With rev-vdW-DF2//r2SCAN+rVV10, we obtain for the reaction Ga-O-H* + SiH(NMe2)3 → Ga-O-SiH(NMe2)2* + HNMe2 (next cycle's ligand exchange; following O-H* + GaMe3 → O-GaMe2* + CH4 and then O-GaMe2* + H2O → O-GaMe(OH)* + CH4 and then O-GaMe(OH)* + H2O → O-Ga(OH)2* + CH4; the grafted Ga is bonded to one O and one OH of the surface) on α-cristobalite SiO<sub>2</sub>(101) surface with 4.9 single silanol groups/nm² (periodic cell with a 1.63 nm² cross section) (remark: not checked against measurements; includes a rearrangement after desorption; the by-product is still bonded; the starting surface has a lower form) a desorption energy of the gaseous product of -0.27 eV.